First-principles data

Calculations on Mg3 S2 Se1 [P-3m1] (start: r²SCAN, carriers: holes) with G0W0@r²SCAN (remark: or more) yield a m_h* (G0W0, heaviest direction) of 50 m_0.